Computed values

clean Ru(0001) surface, N atom (bonded to 2 H and C, and to Ru of the surface) of intact adsorbed aniline, coverage = 0.99/nm2; RPBE ΔSCF on r2SCAN+rVV10 geometries (remark: not checked against measurements); core-level N 1s binding-energy shift (relative to N bonded to 2 H and C in gaseous aniline, after adding the adsorbate-free surface's work function) 0.17 eV
V4 Zn5 in I4/mmm; rev-vdW-DF2 (remark: not checked against measurements); E_form -0.05 eV/atom
amorphous Al2O3 between W(110) electrodes with 6.2 more O per nm², O atom (bonded to 3 Al at 1.76 to 1.84 Å; 5.3 Å into the amorphous Al2O3 from the electrode's outer plane) in a stack; DFT-r2SCAN (remark: one small model of the interface; the stack has a lower, rebuilt form); q_Bader(O) in the ground state -1.73 e; electron gain Δn at the core-hole site (bands within ~1 eV of E_F) 0.00
CH3N adsorbed on Si-terminated NiSi2(111); RPBE//rev-vdW-DF2 (remark: the same calculation in rev-vdW-DF2 missed its lab check); formation energy (gas-phase references: CH4, NH3, H2) 2.02 eV
Zn and Si co-doped wurtzite GaN (12.5% and 12.5% of cation sites, respectively), σ = 0, single SQS configuration, Ga36Zn6Si6N48; DFT-PBEsol (remark: not checked against measurements); ε_⊥(0) relative to c at fixed strain 10.57; static k value along c at fixed strain 11.70
gaseous SiCl2(OH), name: dichloro(hydroxo)silicon; binary-encounter-Bethe (BEB) theory on Hartree-Fock orbitals with an ωB97M-V threshold (remark: not checked against measurements); total ionisation cross section σ_ion for 10 eV electrons 0.138 Å²; total ionisation cross section σ_ion for 12 eV electrons 0.355 Å²; total ionisation cross section σ_ion for 15 eV electrons 1.19 Å²; total ionisation cross section σ_ion for 20 eV electrons 3.54 Å²; total ionisation cross section σ_ion for 30 eV electrons 6.90 Å²; total ionisation cross section σ_ion for 50 eV electrons 9.71 Å²
reaction SiF* → F* + Si* on Si-terminated hexagonal MoSi2(10-11); rev-vdW-DF2; d(F–Si) at the transition state for the bond being cleaved 2.06 Å; imaginary frequency of the transition state (magnitude, rigid slab) 183 1/cm; net adsorbate charge at the transition state from Bader analysis -0.58 e; zero-point vibrational energy correction to the forward reaction barrier -0.03 eV
gaseous SnMe2(vinyl), name: dimethyl(vinyl)tin; binary-encounter-Bethe (BEB) theory on Hartree-Fock orbitals with an ωB97M-V threshold (remark: not checked against measurements); electron-impact ionization rate constant (Maxwellian EEDF, T_e = 2 eV) 8.9e-16 m³/s; electron-impact ionization rate constant (Maxwellian EEDF, T_e = 3 eV) 5.1e-15 m³/s; electron-impact ionization rate constant (Maxwellian EEDF, T_e = 5 eV) 2.6e-14 m³/s; electron-impact ionization rate constant (Maxwellian EEDF, T_e = 10 eV) 1.2e-13 m³/s